At the DFT (PBEsol) level, B2 RuTi (space group Pm-3m) shows an elastic stiffness coefficient c44 of 93.88 GPa, a Poisson's ratio (Voigt–Reuss–Hill average) of 0.286, a polycrystalline longitudinal elastic wave velocity v_l of 6.680 km s⁻¹, an aggregate shear-wave velocity V_S of 3.657 km s⁻¹ and a Debye temperature from elastic constants of 502.3 K.